Computed values

[rVV10] Ge2PtS2Te2 (C2/m, #12): calculated band gap = 0.00 eV
[HISS] TiRh4Al5 (P4/mmm, #123): calculated band gap = 0.00 eV
[DFT-r2SCAN] La2NiTiO6 (P21/c), (010) surface, 5.5 Å film: calculated band gap = 1.87 eV
[DFT-r2SCAN] SrScPt2Ga2 (P-3m1, #164): calculated band gap = 0.00 eV
[HSE12s] RbNaCdO2 (C2/c, #15), (001) facet, 9.6 Å film: calculated band gap = 2.63 eV
[HISS] PdCu3 (P63/mmc, #194): calculated band gap = 0.00 eV [experimental value: PdCu3 (Fm-3m): band gap = 0 eV (a metal, no gap)]
[HISS] IrAg2Zn8 (Immm, #71): calculated band gap = 0.00 eV
[optB86b-vdW] beta-lead dioxide (P42/mnm, #136), (110) facet, 7.1 Å film: calculated band gap = 0.36 eV [experimental value: bulk PbO2 (β, P42/mnm): optical gap = 1.7 eV]
[HISS+SOC] Cd5S2SeTe2 (Cm, #8), (010) facet, 6.5 Å film: calculated band gap = 2.60 eV
[DFT (LDA)] Zr2TiVC4 (R3m, #160), (11-20) facet, 7.9 Å film: calculated band gap = 0.00 eV
[DFT-HSE06] GdZnPO (R-3m, #166): calculated band gap = 2.00 eV
[HISS] TiNb3C2N2 (I4/mmm, #139): calculated band gap = 0.00 eV
[TASK] FrNaTe (P4/nmm): calculated band gap = 4.08 eV
[HSE06+D3] YI3 (R-3): calculated band gap = 3.95 eV
[DFT-HSE06] YSc2Pd3 (P4/mmm, #123), (101) facet, 9.4 Å film: calculated band gap = 0.00 eV
[DFT-HSE06] Sr3PbTe4 (P4/mmm), (110) surface, 16.4 Å film: calculated band gap = 1.96 eV